Calculated properties

DD-PBE0 on HSE06 geometries gives a complex of an O dopant on a N site and a Zn dopant on an Al site in wurtzite aluminium nitride (charge +1, spin 1/2, about Cs symmetry, nucleus: Zn with 3 N at 1.92 to 2.13 Å and 1 O at 2.15 Å, part of the defect, 2.13 Å from the atom with the most spin) (remark: the isotropic part lacks core polarization) a ⁶⁷Zn isotropic hyperfine interaction A_iso of -78.2 MHz and an axial hyperfine parameter b(⁶⁷Zn) (where A∥ = a + 2b) of 9.43 MHz.
HSE predicts that a complex of a S dopant on an O site and a S dopant on an O site in wurtzite zinc monoxide (charge +1, spin 1/2, about Cs symmetry, nucleus: Zn with 3 O at 1.93 to 1.94 Å and 1 S at 2.34 Å, 2.34 Å from the atom with the most spin, mean of 2 alike) (remark: this charge is never the stable one; the isotropic part lacks core polarization) has a ⁶⁷Zn isotropic hyperfine interaction A_iso of -6.70 MHz and an axial hyperfine parameter b(⁶⁷Zn) (where A∥ = a + 2b) of 4.46 MHz.
DD-PBE0 on HSE06 geometries predicts that a complex of a Hf dopant on an Al site and a Zn dopant on an Al site in sapphire (aluminum(III) oxide) (charge +1, spin 1/2, about C1 symmetry, nucleus: Zn with 6 O at 1.91 to 2.19 Å, part of the defect, 1.95 Å from the atom with the most spin) (remark: HSE06, which gave the structure, may spread the hole too far; the isotropic part lacks core polarization) has a ⁶⁷Zn isotropic hyperfine interaction A_iso of -76.2 MHz and an axial hyperfine parameter b(⁶⁷Zn) (where A∥ = a + 2b) of 15.6 MHz.
DD-PBE0 on HSE06 geometries gives Os on Ga's site in InGaZnO4 in P2/m (Ga and Zn ordered in rows, charge 0, spin 3/2, about Cs symmetry, nucleus: Zn with 4 O at 1.96 to 2.01 Å, 3.54 Å from the atom with the most spin, mean of 2 alike) (remark: the isotropic part lacks core polarization) a ⁶⁷Zn isotropic hyperfine interaction A_iso of 3.51 MHz and an axial hyperfine parameter b(⁶⁷Zn) (where A∥ = a + 2b) of 0.25 MHz.